Computed values

formula & symmetry & functional & total magnetic moment per atom [μB/atom] \\
\hline
LiPbSn₂ & P4/mmm, #123 & r2SCAN meta-GGA & 0.00 \\